We ran r²SCAN+rVV10 on the (10-10) surface of Rb2LiRhBr6 (space group P-3m1) (12.6 Å film) and found that its calculated direct band gap is 1.752 eV. When trigonal InSiTe$_{3}$ (space group P$\bar{3}$1m) is calculated with optB88-vdW, the calculated occupied-unoccupied gap is 0.158 eV. When an ultrathin sheet of stibnite Sb$_{2}$S$_{3}$ (2L) is calculated with r²SCAN+rVV10, the VBM depth below vacuum is 5.63 eV. We ran HSE06 hybrid DFT on trigonal AlBaP$_{2}$O$_{8}$ (space group P$\bar{3}$m1) and found that its average volume per atom is 13.6 Å^3/atom. When hexagonal ordered VCl$_{1.5}$Br$_{1.5}$ (space group P$\bar{6}$2m) is calculated with DFT-LDA (remark: doubtful: it includes the strain energy of another functional's geometry), the formation enthalpy is -1.42 eV atom⁻¹. When neutral V$_{Mn}$ in rhombohedral GaIrRuMn (space group R3m) (supercell size: 32 atoms, reference: pure elements) is calculated with GGA-PBEsol, the formation energy is 1.88 eV. We ran vdW-DF-cx on cubic InZn$_{3}$Pt$_{4}$Mg$_{4}$ (space group P$\bar{4}$3m) (remark: doubtful) and found that its average DOS within approximately ±0.4 eV of the Fermi level is 0.370 states/eV per atom. When neutral V$_{Zr}$ in tetragonal Ni$_{4}$ZrP$_{2}$ (space group P4$_{2}$/mnm) (cell size N$_{atoms}$ = 28) is calculated with GGA-PBEsol, the average DOS within approximately ±0.4 eV of the Fermi level is 0.682 states/eV per atom. When Cu4Zn2Sn2SeS3Te4 (space group Cm) is calculated with r2SCAN meta-GGA, the average volume per atom is 24.5 Å^3/atom. When Y3NiGa3Si2 (space group P-62m) is calculated with GGA-PBEsol, the B$_{0}$ is 94 GPa. We ran DFT-LDA on Ta$_{Hf}$ in a sheet of Zr$_{2}$HfS$_{6}$ (1/4 substitution) (remark: doubtful) and found that its work function is 5.57 eV. We ran DFT-LDA on rhombohedral Fe$_{3}$CrTa$_{2}$ (space group R$\bar{3}$m) and found that its average DOS within approximately ±0.4 eV of the Fermi level is 1.431 states/eV per atom, its spin polarization near E$_{F}$ is -11.12 % and its maximum local spin moment is 0.865 μ_B. We ran r2SCAN meta-GGA on monoclinic ordered Mg$_{0.375}$Cd$_{0.125}$Hg$_{0.5}$Se (space group C2) and found that its electron effective mass is 0.26 mₑ. We ran HISS+SOC on In6AlGaPtO8 (space group F-43m) and found that its Voigt–Reuss–Hill shear modulus is 68.55 GPa, its Young's modulus E in the Hill approximation is 180.0 GPa, its maximum phonon frequency at Γ (simulation cell) is 665.2 cm⁻¹, its mixing enthalpy with respect to Fm$\bar{3}$m In$_{6}$Ga$_{2}$PtO$_{8}$ and Fm$\bar{3}$m In$_{6}$Al$_{2}$PtO$_{8}$ is -0.215 meV atom⁻¹, its Hill-averaged Poisson ratio is 0.313 and its speed of sound (longitudinal, polycrystalline) is 5.769 km/s. We ran r2SCAN meta-GGA on N substituting for C (next to 4 Si) in Ta2TiSi2C5 (space group P3m1) (1 in 15) and found that its energy of substitution is -0.94 eV. We ran r²SCAN+D3(BJ) on an ultrathin sheet of rhombohedral SnVTiS$_{6}$ (space group R3) (1 layer thick) and found that its average distance from each atom to its closest neighbor is 2.343 Å, its height difference Δz between the highest and lowest atoms is 2.784 Å and its unit-cell edge length a is 6.074 Å. We ran HSE06+D3(BJ) on orthorhombic NbTe$_{5}$ (space group Cmcm) and found that its average DOS within approximately ±0.4 eV of the Fermi level is 0.353 states/eV per atom. We ran MS-PBEl on Ir$_{Rh}$ in hexagonal In$_{3}$Rh$_{2}$Sc$_{3}$ (space group P$\bar{6}$2m) (1/6 substitution) and found that its average DOS within approximately ±0.4 eV of the Fermi level is 0.591 states/eV per atom. When V3Si4Ge2 (space group C2) is calculated with OFR2, the calculated band gap is 0.00 eV. We ran r²SCAN+rVV10 on the (110) surface of NiPS (space group Pca21) (7.7 Å film) and found that its work function is 5.26 eV. When monoclinic SnPb$_{4}$S$_{5}$(110) surface (space group C2/m) (thickness t = 7.8 Å) is calculated with r²SCAN+rVV10+SOC (remark: doubtful: it includes the strain energy of another functional's geometry), the γ$_{surf}$ is 0.47 J m-2. We ran r²SCAN+rVV10 on a neutral Ni vacancy in MgRh2NiN (space group P4/mmm) (30-atom cell, from the pure elements) and found that its formation energy is 0.64 eV. We ran r2SCAN meta-GGA on rhombohedral Al$_{2}$Cu$_{4}$AgNi (space group R3m) and found that its average DOS within approximately ±0.4 eV of the Fermi level is 0.287 states/eV per atom. When the (100) surface of KCuO2 (space group Cmcm) (11.2 Å film) is calculated with GAM (remark: doubtful: it includes the strain energy of another functional's geometry), the γ$_{surf}$ is 0.28 J m-2.